Computed values

Ba1 Pd1 Zn3 (space group Pm3̄m), pressure: 2 GPa / r2SCAN meta-GGA / near-Fermi-level density of states (DOS, window half-width ≈ 0.2 eV): 0.447 states/eV per atom
B2 Ta1 (space group P6/mmm), constrained to the CrB₂ lattice / WC / near-Fermi-level density of states (DOS, window half-width ≈ 0.2 eV): 0.209 states/eV per atom / mean Fermi speed: 11.89 10⁵ m/s
In (space group Im-3m) / AM05 / near-Fermi-level density of states (DOS, window half-width ≈ 0.2 eV): 0.448 states/eV per atom / mean Fermi speed: 15.29 10⁵ m/s / elastic stiffness coefficient c11: 42.29 GPa / elastic stiffness coefficient c12: 43.60 GPa / elastic stiffness coefficient c44: 12.35 GPa
Cu6 Ge1 Sc2 (space group C2/m) / r2SCAN meta-GGA / near-Fermi-level density of states (DOS, window half-width ≈ 0.2 eV): 0.485 states/eV per atom